MgCd$_2$Zn$_2$CoO$_6$ (Cm); DFT-PBEsol (remark: doubtful: it includes the strain energy of another functional's geometry); energy of mixing from MgCd2Zn3O6 and MgCd2Co3O6 in the Cm structure 3.232 meV/atom